Formula; Space group; Method; Result
Ag2CoV2S6; C2/m; r2SCAN; "electron mass (at 4° from c) 3.9 m_e; electron mass (along b) 9.7 m_e; electron mass (at 4° from the normal to the bc plane) 21 m_e"
Mo2TcSe4; P-1; HSE06; computed band gap 0.00 eV